At the DFT-r2SCAN level, an O atom (of a hydroxyl; neighbours Zn at 2.13 Å (which has 5 O), In at 2.21 Å (5 O), In at 2.49 Å (6 O); H at 0.970 Å; 0.97 Å from the defect) at interstitial H (charge +1; as a hydroxyl; nearest metals Zn at 2.4 Å, Zn at 2.5 Å, In at 2.6 Å, In at 2.8 Å and Ga at 3.3 Å) in amorphous InGaZnO₄ quenched at 3 K/ps (remark: not checked against measurements; a learned potential made the glass; without the cell's charged background, about 0.2 eV higher per unit of positive charge; with the core hole its sign may differ) shows an O 1s binding energy shift in the initial-state approximation, relative to the O mean in the pristine film of 1.04 eV and a ΔEB(O 1s, initial state) with respect to the same site in the defect-free cell of 1.46 eV.

According to LAK on r²SCAN geometries, the R3m phase of InGaZnO₄ with germanium impurities occupying 6.25% of the indium lattice sites (7.7×10²⁰ per cm³) (crystal with separate Ga and Zn layers, neutral dopants in a periodic supercell, undoped r2SCAN lattice parameters, without SOC) (remark: not checked against measurements) has a valence-band shift ΔEv relative to the undoped crystal, aligned at the host cores of 0.005 eV, an unfolded weight at the valence band edge Ev of 99 %, an atom-projected weight of Ge at the valence band edge EV of 0.0 %, an EC(doped) − EC(undoped) with the host cores aligned of -0.096 eV, a retained spectral weight at the conduction band minimum (CBM) of 98 % and a germanium character of the conduction band edge of 2.3 %.

At the DFT-PBEsol level, non-polar orthorhombic (Pbcn) Hf0.5Zr0.5O2 with Y on 3.12% of the cation sites and Ta on 3.12% of the cation sites (stress-free, one quasi-random Hf15Zr15YTaO64 cell) (remark: not checked against measurements) shows a minimum pseudocubic lattice parameter of 4.950 angstrom, an intermediate-length cell edge in the pseudocubic setting of 5.202 angstrom and a longest pseudocubic lattice parameter of 5.697 angstrom.

According to DFT-HSE06, monoclinic ZrO₂, space group P21/c, with Sr on 3.12% and Ta on 6.25% of cation sites (no applied stress, one SQS realization with cell contents Zr₂₉Ta₂SrO₆₄) (remark: not checked against measurements) has a minimum pseudocubic lattice parameter of 5.156 angstrom, an intermediate-length cell edge in the pseudocubic setting of 5.205 angstrom and a longest pseudocubic lattice parameter of 5.327 angstrom.

At the a mean-field microkinetic model on RPBE//rev-vdW-DF2 (worse than guessing on published processes) level, the Mo(CH₂CHCHCH₂)₃/NH₃ thermal ALD process for Mo on Mo(110) (doses: 10 Pa for 2 s then 100 Pa for 10 s, with 5 s purges) (remark: this model missed its lab check; the precursor already loosens a ligand as it lands; the model has no sink for the precursor's carbon, so any that stays limits growth; no growth of Mo, with solid Mo2C favoured; that may be false, as this functional puts deposition too far uphill) shows a net per-cycle Mo growth at 100 °C of 0.00 atoms/nm².

At the DFT-r2SCAN level, Zn at an interstitial site in ζ-niobium pentoxide shows a closest zinc–oxygen distance, charge state +2 of 1.92 angstrom.

According to ωB97M-V//r²SCAN+rVV10, adsorbed HCl on 4H-SiC(000-1):H with every surface C site bearing one H (not dissociated, surface concentration 1.02E14 cm-2) (remark: not checked against measurements) has an energy of adsorption, negative when adsorption is favorable of -0.18 eV.

According to r²SCAN+rVV10, (V, N)-codoped Pbcn HfO₂ with 3.12% of the cations replaced by V and 1.56% of the anions by N (no applied stress, one SQS realization with cell contents Hf₃₁VO₆₃N) has an average AIM (Bader) charge of V of 2.23 e, an average AIM (Bader) charge of Hf of 2.74 e, an average AIM (Bader) charge of O of -1.36 e and an average AIM (Bader) charge of N of -1.25 e.

At the PBE0-D3(BJ) on r²SCAN+rVV10 geometries level, the reaction B-C + NH3 → B-NH2 + H-C of one molecule with one B-C bond in amorphous SiBCN (hydrogen content 8 at.%, cell composition Si₂₈B₂₄N₅₄C₈H₁₀) (r(B–C) = 1.72 Å, one bond selected for low ETS, attacked B CN = 1 (N) + 2 (C), leaving C CN = 4 (B), θ(B–C–B) = 87°/109°/119° to this bond) (remark: barely checked against measurements; the glass is a bond-switching model; this glass's gap and easiest reactions may be those of defects; probably about 0.2 eV too low, to judge by coupled cluster on molecules) shows a transition state energy ETS (referenced to the free gas and pristine glass) of -0.44 eV and an ETS − E(lowest state of the molecule beside the bond) of 1.05 eV.

According to DFT-r2SCAN, H_i defect in amorphous In-Ga-Zn oxide, cation ratio In:Ga:Zn = 1:3:6 (mean value for oxygen positions surrounded by 1 In, 1 Ga and 2 Zn) (remark: a learned potential made the glass; not checked against measurements) has a ΔE_site relative to the average oxygen site (charge +1) of 0.12 eV.

According to RPBE//r²SCAN+rVV10, the reaction C2H3O2* + H2 → AcOH + H* at a full inhibitor layer of acetic acid (bound by AcOH → C2H3O2* + ½ H2; 7.6 per nm²) on Ru(0001) (clean surface) (in-plane cell area 1.57 nm²) (remark: r2SCAN+rVV10 missed its lab check on layers' densities and losses) has an apparent barrier (transition state vs. separated reactants) of 1.73 eV, a final-state energy with products adsorbed, relative to reactants at infinite separation of 1.10 eV, an energy of the separated products relative to the separated reactants of -0.22 eV, a ΔEr for non-interacting reactants going to non-interacting products, with the surface annealed of -0.73 eV and a desorption energy of the gaseous by-product of -1.32 eV.

At the DFT-HSE06 level, a Ga vacancy defect in monoclinic gallium oxide (Ga sublattice position coordinated by 4 O atoms, mean separation 1.84 Å, total spin magnetization 1 μB (charge state -2), 0 μB (charge state -3), metastable state of the -2 defect) (remark: one charge is never the lowest (negative U)) shows a mass-weighted displacement ΔQ between charge states -2 and -3 of 2.74 amu^½ Å and a largest single-atom relaxation between charge states -2 and -3 of 0.23 angstrom.

At the TASK on r²SCAN geometries level, 3C-SiC (F-43m) with N on 6.25% of the C sites (3.0×10²¹ cm⁻³) (periodic array of neutral dopants, at the undoped r2SCAN lattice, no spin-orbit coupling) (remark: the same calculation in HSE06 missed its lab check) shows a calculated carrier-induced bandgap shift at matched electron density (undoped host, uniform neutralising background) of -0.087 eV, an optical effective mass of the undoped host with the same number of electrons added in a jellium background of 0.382 m_0 and an intraband plasma frequency of the pure host at equal electron doping with a homogeneous neutralizing background of 3.30 eV.

According to detailed balance with unit sticking on r²SCAN+rVV10//rev-vdW-DF2, Ti(CH3CH(CH3)O)4 adsorbed on N/Ti-terminated TiN(100) (remark: the same calculation in rev-vdW-DF2 missed its lab check on binding energies) has a log10 k_des(200 °C) in s⁻¹ of -25.4, a log10 k_des(300 °C) in s⁻¹ of -16.9 and a log10 k_des(400 °C) in s⁻¹ of -11.0.

According to r²SCAN on HSE06 geometries, a native Al interstitial in wurtzite aluminum nitride (charge 0, spin 1/2, about Cs symmetry, nucleus: Al with 4 N at 1.87 to 1.91 Å, 2.83 Å from the atom with the most spin) (remark: the isotropic part lacks core polarization) has a ²⁷Al Fermi contact coupling A_iso of 19.7 MHz and an axial part b of the aluminum-27 hyperfine interaction (A∥ = A_iso + 2b) of 1.17 MHz.

At the HSE06 on r²SCAN+rVV10 geometries level, vacancy-compensated Pb-doped Pca2₁ HfO₂, Pb on 3.12% of cation sites and vacancies on 1.56% of O sites (stress-free, one Hf₃₁PbO₆₃ SQS, homogeneous ferroelectric reversal along the tetragonal-mediated path) (remark: the tetragonal structure is no minimum here, so the path may pass by others) shows a calculated E_gap (at the transition state) of 4.2 eV.